DFT-r2SCAN run on Y-Ti-Zn compound YTiZn4 (space group No. 216) finished: Y 4d partial density of states at the Fermi level per eV per Y atom = 0.61, Ti 3d partial density of states at the Fermi level per eV per Ti atom = 1.40, Zn 3d partial density of states at the Fermi level per eV per Zn atom = 0.011
DFT-r2SCAN run on manganese palladium phosphide Mn3PdP2 (space group No. 26) finished: Mn 3d partial density of states at the Fermi level per eV per Mn atom = 0.11, Pd 4d partial density of states at the Fermi level per eV per Pd atom = 0.059, P 3p partial density of states at the Fermi level per eV per P atom = 0.060
DFT-r2SCAN run on Y-Nb-Pt compound YNbPt6 (space group No. 123) finished: Y 4d partial density of states at the Fermi level per eV per Y atom = 0.023, Nb 4d partial density of states at the Fermi level per eV per Nb atom = 0.78, Pt 5d partial density of states at the Fermi level per eV per Pt atom = 0.068
DFT-r2SCAN run on scandium rhenium silicide Sc3Re2Si4 (space group No. 15) finished: Sc 3d partial density of states at the Fermi level per eV per Sc atom = 0.49, Re 5d partial density of states at the Fermi level per eV per Re atom = 0.75, Si 3p partial density of states at the Fermi level per eV per Si atom = 0.14
DFT-r2SCAN run on yttrium platinum selenide Y4PtSe3 (space group No. 65) finished: Y 4d partial density of states at the Fermi level per eV per Y atom = 0.77, Pt 5d partial density of states at the Fermi level per eV per Pt atom = 0.11, Se 4p partial density of states at the Fermi level per eV per Se atom = 0.081
DFT-r2SCAN run on Sr-Ir-Ga-Sn compound Sr2Ir2GaSn3 (space group No. 8) finished: Sr 4d partial density of states at the Fermi level per eV per Sr atom = 0.39, Ir 5d partial density of states at the Fermi level per eV per Ir atom = 0.51, Ga 4s partial density of states at the Fermi level per eV per Ga atom = 0.048, Ga 4p partial density of states at the Fermi level per eV per Ga atom = 0.34, Sn 5s partial density of states at the Fermi level per eV per Sn atom = 0.043, Sn 5p partial density of states at the Fermi level per eV per Sn atom = 0.39
r2SCAN+rVV10 run on La5Sb2Te2 (space group No. 64) finished: La 5d partial density of states at the Fermi level per eV per La atom = 1.00, La 4f partial density of states at the Fermi level per eV per La atom = 0.092, Sb 5s partial density of states at the Fermi level per eV per Sb atom = 0.011, Sb 5p partial density of states at the Fermi level per eV per Sb atom = 0.097, Te 5s partial density of states at the Fermi level per eV per Te atom = 0.005, Te 5p partial density of states at the Fermi level per eV per Te atom = 0.060
r2SCAN+rVV10 run on Sr2RhIr (space group Cm) finished: Sr 4d partial density of states at the Fermi level per eV per Sr atom = 0.46, Rh 4d partial density of states at the Fermi level per eV per Rh atom = 0.76, Ir 5d partial density of states at the Fermi level per eV per Ir atom = 0.85
DFT-r2SCAN run on calcium platinum boride Ca2PtB10 (space group No. 55) finished: Ca 3d partial density of states at the Fermi level per eV per Ca atom = 0.042, Pt 5d partial density of states at the Fermi level per eV per Pt atom = 0.063, B 2p partial density of states at the Fermi level per eV per B atom = 0.039
DFT-r2SCAN run on Nb-Rh-Pt compound Nb14RhPt (space group No. 65) finished: Nb 4d partial density of states at the Fermi level per eV per Nb atom = 0.76, Rh 4d partial density of states at the Fermi level per eV per Rh atom = 0.39, Pt 5d partial density of states at the Fermi level per eV per Pt atom = 0.27
DFT-r2SCAN run on AgGa3 (space group Pmm2) finished: Ag 4d partial density of states at the Fermi level per eV per Ag atom = 0.056, Ga 4s partial density of states at the Fermi level per eV per Ga atom = 0.080, Ga 4p partial density of states at the Fermi level per eV per Ga atom = 0.25
DFT-r2SCAN run on La-Au-In-Ga compound LaAuInGa2 (space group No. 44) finished: Ga 4p partial density of states at the Fermi level per eV per Ga atom = 0.19
DFT-r2SCAN run on La-Rh-Pt compound La8Rh3Pt2 (space group No. 12) finished: La 5d partial density of states at the Fermi level per eV per La atom = 0.88, La 4f partial density of states at the Fermi level per eV per La atom = 0.075, Rh 4d partial density of states at the Fermi level per eV per Rh atom = 0.13, Pt 5d partial density of states at the Fermi level per eV per Pt atom = 0.083
DFT-r2SCAN run on MgTiZn3 (space group P-1) finished: Ti 3d partial density of states at the Fermi level per eV per Ti atom = 1.26, Zn 3d partial density of states at the Fermi level per eV per Zn atom = 0.010
DFT-r2SCAN run on BaCa2Pt9 (space group R-3m) finished: Ba 5d partial density of states at the Fermi level per eV per Ba atom = 0.17, Ca 3d partial density of states at the Fermi level per eV per Ca atom = 0.082, Pt 5d partial density of states at the Fermi level per eV per Pt atom = 0.47
r2SCAN+rVV10 run on silver copper tin telluride AgCuSn2Te4 (space group No. 42) finished: Ag 4d partial density of states at the Fermi level per eV per Ag atom = 0.033, Cu 3d partial density of states at the Fermi level per eV per Cu atom = 0.13, Sn 5s partial density of states at the Fermi level per eV per Sn atom = 0.11, Sn 5p partial density of states at the Fermi level per eV per Sn atom = 0.14, Te 5s partial density of states at the Fermi level per eV per Te atom = 0.015, Te 5p partial density of states at the Fermi level per eV per Te atom = 0.21
DFT-r2SCAN run on Co-Pt-Cu compound CoPtCu (space group No. 129) finished: Co 3d partial density of states at the Fermi level per eV per Co atom = 0.76, Pt 5d partial density of states at the Fermi level per eV per Pt atom = 0.39, Cu 3d partial density of states at the Fermi level per eV per Cu atom = 0.13
DFT-r2SCAN run on Rh2Te (space group P-62m) finished: Rh 4d partial density of states at the Fermi level per eV per Rh atom = 0.43, Te 5s partial density of states at the Fermi level per eV per Te atom = 0.029, Te 5p partial density of states at the Fermi level per eV per Te atom = 0.19
DFT-r2SCAN run on Ti3PdZn2 (space group Pmmm) finished: Ti 3d partial density of states at the Fermi level per eV per Ti atom = 0.94, Pd 4d partial density of states at the Fermi level per eV per Pd atom = 0.22, Zn 3d partial density of states at the Fermi level per eV per Zn atom = 0.017
DFT-r2SCAN run on hafnium zirconium nitride Hf5Zr2N2 (space group No. 12) finished: Hf 5d partial density of states at the Fermi level per eV per Hf atom = 0.89, Zr 4d partial density of states at the Fermi level per eV per Zr atom = 1.04, N 2p partial density of states at the Fermi level per eV per N atom = 0.099
DFT-r2SCAN run on magnesium silicide Mg15Si (space group No. 187) finished: Si 3p partial density of states at the Fermi level per eV per Si atom = 0.69
DFT-r2SCAN run on MgIr3P2 (space group C2/m) finished: Ir 5d partial density of states at the Fermi level per eV per Ir atom = 0.29, P 3p partial density of states at the Fermi level per eV per P atom = 0.16
DFT-r2SCAN run on Sr-Ca-Au-Al compound SrCaAu2Al2 (space group No. 164) finished: Sr 4d partial density of states at the Fermi level per eV per Sr atom = 0.45, Ca 3d partial density of states at the Fermi level per eV per Ca atom = 0.40, Au 5d partial density of states at the Fermi level per eV per Au atom = 0.086, Al 3p partial density of states at the Fermi level per eV per Al atom = 0.91
DFT-r2SCAN run on titanium rhodium telluride Ti6RhTe2 (space group No. 189) finished: Ti 3d partial density of states at the Fermi level per eV per Ti atom = 1.07, Rh 4d partial density of states at the Fermi level per eV per Rh atom = 0.25, Te 5s partial density of states at the Fermi level per eV per Te atom = 0.007, Te 5p partial density of states at the Fermi level per eV per Te atom = 0.030
DFT-r2SCAN run on vanadium chromium silicide V6CrSi (space group No. 200) finished: V 3d partial density of states at the Fermi level per eV per V atom = 0.58, Cr 3d partial density of states at the Fermi level per eV per Cr atom = 0.26, Si 3p partial density of states at the Fermi level per eV per Si atom = 0.044
DFT-r2SCAN run on Nb-Fe-Ni compound NbFe2Ni9 (space group No. 123) finished: Nb 4d partial density of states at the Fermi level per eV per Nb atom = 0.32, Fe 3d partial density of states at the Fermi level per eV per Fe atom = 0.23, Ni 3d partial density of states at the Fermi level per eV per Ni atom = 0.49
r2SCAN+rVV10 run on Sr-Pt-Bi compound SrPtBi (space group No. 62) finished: Sr 4d partial density of states at the Fermi level per eV per Sr atom = 0.39, Pt 5d partial density of states at the Fermi level per eV per Pt atom = 0.36, Bi 6s partial density of states at the Fermi level per eV per Bi atom = 0.021, Bi 6p partial density of states at the Fermi level per eV per Bi atom = 0.57
DFT-r2SCAN run on ScRh4ZnGa2 (space group P4/mmm) finished: Sc 3d partial density of states at the Fermi level per eV per Sc atom = 0.12, Rh 4d partial density of states at the Fermi level per eV per Rh atom = 0.24, Zn 3d partial density of states at the Fermi level per eV per Zn atom = 0.013, Ga 4s partial density of states at the Fermi level per eV per Ga atom = 0.024, Ga 4p partial density of states at the Fermi level per eV per Ga atom = 0.099
r2SCAN+rVV10 run on LaSb3 (space group Pm-3m) finished: La 5d partial density of states at the Fermi level per eV per La atom = 0.36, La 4f partial density of states at the Fermi level per eV per La atom = 0.16, Sb 5s partial density of states at the Fermi level per eV per Sb atom = 0.045, Sb 5p partial density of states at the Fermi level per eV per Sb atom = 0.49
DFT-r2SCAN run on Sr-Al compound Sr3Al5 (space group No. 194) finished: Sr 4d partial density of states at the Fermi level per eV per Sr atom = 0.33, Al 3p partial density of states at the Fermi level per eV per Al atom = 0.30
DFT-r2SCAN run on CaCuGa6 (space group P4/mmm) finished: Ca 3d partial density of states at the Fermi level per eV per Ca atom = 0.21, Cu 3d partial density of states at the Fermi level per eV per Cu atom = 0.048, Ga 4s partial density of states at the Fermi level per eV per Ga atom = 0.049, Ga 4p partial density of states at the Fermi level per eV per Ga atom = 0.18
DFT-r2SCAN run on neodymium manganese germanide NdMnGe (space group No. 129) finished: Nd 5d partial density of states at the Fermi level per eV per Nd atom = 0.11, Mn 3d partial density of states at the Fermi level per eV per Mn atom = 0.085, Ge 4s partial density of states at the Fermi level per eV per Ge atom = 0.001, Ge 4p partial density of states at the Fermi level per eV per Ge atom = 0.022